Simulation summary

1. tetragonal Pd1 Pt3 [No. 139], (001) plane strained biaxially by +3%: AM05 (remark: doubtful) strain-induced change in total energy 14.63 meV/atom